ordered Hf0.5Zr0.5O2 [Pc], Sb_{Hf} defect, net spin 1 μB at charge -4 and 0 μB at charge -5
functional: HSE06 + one-dimensional multiphonon theory
remark: one charge is never the lowest (negative U); the same atoms are lower as another defect; an unsure charge correction; the repulsion is overstated; such values missed their lab check badly, and real capture can be far faster
direct multiphonon capture cross-section at 300 K (electron capture at charge -4): 3e-21 cm²
direct multiphonon capture cross-section at 150 K (electron capture at charge -4): 3.4e-23 cm²
direct multiphonon capture cross-section at 450 K (electron capture at charge -4): 2.5e-20 cm²
direct multiphonon capture coefficient at 300 K (electron capture at charge -4): 2.6e-14 cm³/s
activation energy of the capture cross-section near 300 K (electron capture at charge -4): 0.15 eV

H2 on the clean rutile TiO2(110) surface, coverage 0.87 per nm², intact
functional: r2SCAN+rVV10
remark: depends on the slab's thickness
adsorption energy (negative if bound): -0.20 eV

C2O4²⁻ coordination to aqueous [Co(C2O4)(H2O)4]⁺ forming [Co(C2O4)2(H2O)2]⁻ with loss of 2 H2O, ligand, in any protonation state: oxalate
functional: ωB97M-V/C-PCM//B3LYP-D4 with no outer waters
remark: the same calculation in ωB97M-V/SMD missed its lab check
log10 of the binding constant at 25 °C: 32.3

alpha-quartz germania, Al_{Ge}–P_{Ge}, charge 0, atom: P with 4 O at 1.50 to 1.56 Å, part of the defect
functional: r2SCAN
Bader charge of P (ground state): 3.82 e

titanium diboride (TiB2) [P6/mmm], Sc dissolved, rich limits set by the pure elements or spontaneous vacancies, ignoring other compounds
functional: optB86b-vdW on r2SCAN geometries
remark: the same calculation in r2SCAN missed its lab check; may not be converged with the cell's size; this route is in doubt
equilibrium activation energy of diffusion by Ti vacancies, from its most stable site (Ti-rich): 11.33 eV
equilibrium activation energy of diffusion by Ti vacancies, from its most stable site (B-rich): 8.04 eV

gaseous BrCl, name: bromine monochloride
functional: binary-encounter-Bethe (BEB) theory on G0W0 levels//ωB97X-D3(BJ)
remark: not checked against measurements
electron-impact ionization rate coefficient (Maxwellian electrons, kT = 2 eV): 1.7e-16 m³/s
electron-impact ionization rate coefficient (Maxwellian electrons, kT = 3 eV): 1.6e-15 m³/s
electron-impact ionization rate coefficient (Maxwellian electrons, kT = 5 eV): 1.1e-14 m³/s
electron-impact ionization rate coefficient (Maxwellian electrons, kT = 10 eV): 5.6e-14 m³/s

a-InGaZnO (In:Ga:Zn = 1:1:2), O atom (bonded to 4 Zn; 3.27 Å from the defect) at an O vacancy (charge 0; the missing O was bonded to 1 In, 1 Ga and 2 Zn; nearest metals Zn at 1.8 Å, In at 1.9 Å, Zn at 1.9 Å, Ga at 2.5 Å and Zn at 3.4 Å)
functional: HSE06 on r2SCAN geometries
remark: such values missed their lab check; a learned potential made the glass
quadrupole coupling C_Q of ¹⁷O: 3.26 MHz

BP (F-43m) with 3.12% of the P atoms replaced by C (1.3×10²¹ cm⁻³), periodic array of neutral dopants, at the undoped r2SCAN lattice, no spin-orbit coupling
functional: HSE06 on r2SCAN geometries
remark: not checked against measurements
shift of the valence band edge on doping (aligned at the host's cores): 0.153 eV
spectral weight kept by the valence band edge: 98 %
share of the valence band edge on C: 2.2 %
shift of the conduction band edge on doping (aligned at the host's cores): 0.107 eV
spectral weight kept by the conduction band edge: 99 %
share of the conduction band edge on C: 0.3 %

the first intermediate in the aqueous cleavage of the Si-O bond of SiF3-OSi(OH)3 (a cluster model of SiO2) by OH⁻, 2 further explicit waters, etchant at 1 mol/L, associative path; at this point: adduct
functional: B3LYP-D4/C-PCM
Si-O distance (bond to the leaving group): 1.651 Å

interstitial N2 molecule in a-GaZnO with Ga:Zn = 1:1
functional: r2SCAN
remark: a learned potential made the glass; not checked against measurements; a lower hop is often missed; one hop doesn't show how mobile it is
standard deviation over sites beside voids of the lowest single-hop barrier (charge 0, N2 moves to another place): 0.39 eV

a-InGaZnO (In:Ga:Zn = 5:1:3), O atom (bonded to 1 In and 2 Ga; 3.64 Å from the defect) at an O vacancy with one H 2.5 Å away (charge -1; as H on metal; the missing O was bonded to 2 In, 1 Ga and 1 Zn; the metals nearest to the vacant site are In at 1.8 Å, In at 1.9 Å, In at 2.7 Å, In at 3.3 Å and Ga at 3.6 Å)
functional: HSE06 on r2SCAN geometries
remark: such values missed their lab check; a learned potential made the glass; it may ionize in a larger cell; metals trap two of the electrons, and in HSE06 such forms are almost never as stable as charge +1
quadrupole coupling C_Q of ¹⁷O: 3.85 MHz

dissociative attachment of an electron to the isolated 1:1 tetrahydrofuran adduct of Mo(CO)5 to give the Mo(CO)5⁻ anion and free THF, thf: tetrahydrofuran
functional: B2GP-PLYP-D3(BJ)//ωB97X-D3(BJ)
remark: not checked against measurements
thermochemical threshold energy at 0 K: -0.70 eV

zinc-blende gallium arsenide, Ir_{Ga} defect, net spin 2 μB at charge 0 and 3 μB at charge -1
functional: HSE06 + one-dimensional multiphonon theory
remark: the spin is unsure; from an extrapolated curve; other routes probably dominate; such values missed their lab check badly, and real capture can be far faster
direct multiphonon capture cross-section at 300 K (hole capture at charge -1): 1.3e-24 cm²
direct multiphonon capture cross-section at 450 K (hole capture at charge -1): 4.4e-22 cm²
direct multiphonon capture coefficient at 300 K (hole capture at charge -1): 2e-17 cm³/s

gas-phase SiF2(CH3)(N(CH3)2) + HF ⟶ SiF3N(CH3)2 + CH4
functional: ωB97M-V//ωB97X-D3(BJ)
reaction enthalpy at 298 K: -143.0 kJ/mol
Gibbs energy of reaction at 100 °C and 1 bar: -138.0 kJ/mol
Gibbs energy of reaction at 200 °C and 1 bar: -136.4 kJ/mol
Gibbs energy of reaction at 300 °C and 1 bar: -134.4 kJ/mol
Gibbs energy of reaction at 400 °C and 1 bar: -132.3 kJ/mol

O2* → 2 O* on Me-amd-precovered Rh(111) (2.5 Me-amd nm⁻²), 1.57 nm² cell, Me-amd: N,N'-dimethylacetamidinate
functional: harmonic transition-state theory on r2SCAN+rVV10//rev-vdW-DF2
remark: the same calculation in rev-vdW-DF2 missed its lab check on clean surfaces' barriers; the slab's lower magnetic state isn't used
log10 of the forward rate constant in s⁻¹ (200 °C): 11.7
log10 of the forward rate constant in s⁻¹ (300 °C): 11.9
log10 of the forward rate constant in s⁻¹ (400 °C): 12.1
log10 of the backward rate constant in s⁻¹ (300 °C, per site at unit coverages): -11.3

step HfF* + H* → Hf* + HF* on Si-terminated HfSi(210) with axes ordered b < c < a
functional: rev-vdW-DF2
remark: this method missed its lab check; a lower minimum lies just before the saddle
activation barrier from the separately adsorbed reactants: 2.59 eV

monoclinic zirconium dioxide [P2_1/c], Ga_{Zr}–V_{O}, charge 0, spin 1/2, on the O site with 3 Zr at a mean 2.09 Å, about C1 symmetry, nucleus: O with 4 Zr at 2.11 to 2.28 Å, 4.97 Å from the atom with the most spin
functional: DD-PBE0 on HSE06 geometries
remark: this charge is never the stable one
isotropic ¹⁷O hyperfine coupling a: -6.25 MHz
axial ¹⁷O hyperfine coupling b (A∥ = a + 2b): -1.06 MHz
quadrupole coupling eQVzz/h of ¹⁷O: -0.74 MHz
net spin on the atom (in its Voronoi cell): 0.008 electrons

YF3 surface with (010) orientation, reaction Y* + 3 F* + 3 SiI4(g) → Y vacancy + YI3(g) + 3 SiFI3(g) at a top Y atom (originally bonded to 8 F), 1.66 nm² cell
functional: HSE06-D3(BJ)//r2SCAN+rVV10
remark: r2SCAN+rVV10 missed its lab check on which materials etch
overall reaction energy per atom removed: 4.82 eV

clean InP(110), etch step CCl4(g) → CCl3 (near the surface, with no covalent bond to it) + Cl (on 1 In) (CCl4 breaking its C-Cl bond), 1.47 nm² cell
functional: rev-vdW-DF2//r2SCAN+rVV10
remark: not checked against measurements
adsorption energy before reaction (negative if bound): -0.40 eV
reaction energy (from the separated reactants to the product): 0.09 eV

monoclinic hafnia, Nb_{Hf}–Si_{Hf}, charge 0, spin 1/2, about C1 symmetry, nucleus: Nb with 7 O at 2.01 to 2.27 Å, part of the defect and with the most spin
functional: DD-PBE0 on HSE06 geometries
remark: transition-metal guests' couplings missed their lab check; much of the isotropic part may be the PAW potential's error; the PAW potential put a test molecule's isotropic part far off; the orbital term is left out, and may be large
isotropic ⁹³Nb hyperfine coupling a: -246 MHz

gas-phase formation of SnH4 and BH2Cl from SnH3Cl and BH3 via ligand exchange
functional: CCSD(T)//ωB97X-D3(BJ)
remark: not checked against measurements; its basis overbinds saddles with such heavy atoms, so the barrier is probably too low
activation enthalpy at 298 K (from separated reactants, singlet path): 7.9 kJ/mol

the aqueous cleavage of the Si-O bond of Si(OSiH3)F2-OSiH3 (a cluster model of SiO2) by water (helped by H3PO4), 3 further explicit waters, etchant at 1 mol/L, associative path
functional: PBE0-D3(BJ)/SMD//B3LYP-D4
remark: this method missed its lab check
Gibbs energy of the third transition state relative to the separated reactants (H transfer, 25 °C): 42.8 kJ/mol
Gibbs energy of the third intermediate relative to the separated reactants (adduct, 25 °C): 44.1 kJ/mol

uncovered (110) face of molybdenum, band of the rock of CH3 bonded to Si (mixed with the rock of CH3 bonded to Mo and Si; the lower in wavenumber of 2 such; one mode per cell) at the reacting site after the step SiMe3(NMe2) → SiMe3* + NMe2*, 1.1 nm² cell
functional: PBEsol
remark: such values missed their lab check in r2SCAN+rVV10; the product may have lower forms
harmonic wavenumber: 700 cm-1

SiO2(101) surface (α-cristobalite) bearing 4.9 OH/nm² as single silanols, reaction O-H* + CoCl2(tmeda) → O-CoCl(tmeda)* + HCl (first ligand exchange; tmeda = tetramethylethylenediamine), 1.63 nm² cell
functional: rev-vdW-DF2//r2SCAN+rVV10
remark: not checked against measurements
adsorption energy before reaction (negative if bound): -1.04 eV
reaction energy (from the separated reactants to the separated products): -0.06 eV
reaction energy (from the separated reactants to the separated products, at the best site found): -0.15 eV
reaction energy (from the separated reactants to the adsorbed products, before desorption): -0.08 eV
desorption energy of the gaseous product: 0.03 eV